DFT results

Crystal; System; Theory; Remark; ¹⁷O quadrupole coupling C_Q (eQV_zz/h) [MHz]; Asymmetry parameter η of the electric field gradient tensor
amorphous InGaZnO4 (a-InGaZnO4); "O atom (bonded to 1 In, 1 Ga and 2 Zn; 2.71 Å from the defect) at an O vacancy holding one H (charge -1; as H on metal; the missing O was bonded to 1 Ga and 2 Zn; nearest metals Ga at 1.8 Å, Zn at 2.1 Å, In at 2.5 Å, Zn at 3.0 Å and Zn at 3.4 Å)"; r2SCAN; "such values missed their lab check; a learned potential made the glass; metals trap two of the electrons, and in HSE06 such forms are almost never as stable as charge +1; includes a lasting rearrangement of the glass"; 1.93; 0.72